With RPBE, we obtain for boundary diffusion of Cl in fcc Ag along the Σ11 (113)[1-10] symmetric tilt boundary (remark: the same calculation in r2SCAN missed its lab check) a segregation energy from its most stable site in bulk Ag (negative if bound) of -0.19 eV.